r2SCAN gives triclinic Ta₂VIr₃Rh₃Co₃ [P1̄, triclinic] a Ta–neighbour distance averaged over the 12 closest atoms of 2.678 Å.